DFT results

| compound | symmetry | functional | result |
|---|---|---|---|
| Ta2PtSe4S2 | C2/m | r2SCAN+rVV10 | average net Bader charge per Pt atom -0.05 e; average net Bader charge per Ta atom 1.95 e; average net Bader charge per Se atom -0.52 e; average net Bader charge per S atom -0.88 e |
| ScNiLiF$_6$ | P4$_2$nm | r2SCAN+U | average net Bader charge per Li atom 0.92 e; average net Bader charge per Ni atom 1.51 e; average net Bader charge per Sc atom 2.26 e; average net Bader charge per F atom -0.78 e |
| Al$_4$Co$_2$HfSc | Amm2 | r²SCAN | average net Bader charge per Sc atom 1.53 e; average net Bader charge per Hf atom 1.41 e; average net Bader charge per Co atom -3.51 e; average net Bader charge per Al atom 1.02 e |
| NbZr$_3$N | Pm$\bar{3}$m | r²SCAN | average net Bader charge per Zr atom 1.10 e; average net Bader charge per Nb atom -1.29 e; average net Bader charge per N atom -2.02 e |
| Ca3Au7Sn2Ge2 | Imm2 | r²SCAN | average net Bader charge per Ca atom 1.45 e; average net Bader charge per Au atom -0.68 e; average net Bader charge per Sn atom 0.26 e; average net Bader charge per Ge atom -0.05 e |
| GaIn$_{12}$Ca$_3$ | P4/mmm | r²SCAN | average net Bader charge per Ca atom 1.30 e; average net Bader charge per In atom -0.31 e; average net Bader charge per Ga atom -0.14 e |
| Sn$_2$Ti | I4/mcm | r²SCAN | average net Bader charge per Ti atom 1.01 e; average net Bader charge per Sn atom -0.50 e |
| CsAgTc2O8 | C2/m | r²SCAN | average net Bader charge per Cs atom 0.94 e; average net Bader charge per Ag atom 0.84 e; average net Bader charge per Tc atom 2.57 e; average net Bader charge per O atom -0.86 e |
| GaZnZr$_4$ | I422 | r²SCAN | average net Bader charge per Zr atom 0.69 e; average net Bader charge per Zn atom -1.22 e; average net Bader charge per Ga atom -1.42 e |
| Cr$_2$Ba$_2$OSe$_2$F$_2$ | I4/mmm | r²SCAN | average net Bader charge per Ba atom 1.58 e; average net Bader charge per Cr atom 1.25 e; average net Bader charge per O atom -1.38 e; average net Bader charge per Se atom -1.29 e; average net Bader charge per F atom -0.85 e |
| Pt$_2$Pd$_3$Mn$_3$ | Cmmm | r²SCAN | average net Bader charge per Mn atom 0.94 e; average net Bader charge per Pd atom -0.38 e; average net Bader charge per Pt atom -0.85 e |
| CoNi3Rh3 | P63/m | r²SCAN | average net Bader charge per Co atom 0.40 e; average net Bader charge per Ni atom 0.10 e; average net Bader charge per Rh atom -0.24 e |
| NiFr$_2$H$_4$ | P4$_2$/mnm | r²SCAN | average net Bader charge per Fr atom 0.80 e; average net Bader charge per Ni atom 0.20 e; average net Bader charge per H atom -0.45 e |
| TiPd2Pt5 | Pbam | r²SCAN | average net Bader charge per Ti atom 1.69 e; average net Bader charge per Pd atom -0.03 e; average net Bader charge per Pt atom -0.32 e |
| C9H12N2O3 | P-1 | r2SCAN+rVV10 | average net Bader charge per C atom 0.51 e; average net Bader charge per H atom 0.15 e; average net Bader charge per O atom -1.25 e; average net Bader charge per N atom -1.31 e |
| C$_8$H$_{16}$N$_2$NiS$_2$ | C2/c | r2SCAN+rVV10 | average net Bader charge per N atom -1.04 e; average net Bader charge per H atom 0.04 e; average net Bader charge per Ni atom 0.66 e; average net Bader charge per C atom 0.20 e; average net Bader charge per S atom -0.43 e |